| crystal | space group | functional | remark | mixing energy relative to GeSi2N4 and HfSi2N4 in the I-42d structure [meV/atom] |
|---|---|---|---|---|
| HfGeSi4N8 | No. 82 | GFN1-xTB (tight binding) | doubtful: the cell and its end members may not have kept one structure | -128.0 |